Computed values

## adsorbed CH$_{2}$ on Ru(0001) with preadsorbed CH$_{3}$ at 6.9 per nm², slab area 1.02 × 10⁻¹⁴ cm² per cell
rev-vdW-DF2 results
nearest surface Ru distance from adsorbate C: 2.06 Å
nearest surface Ru distance from adsorbate H: 1.78 Å
maximum C-H bond length within the adsorbate: 1.24 Å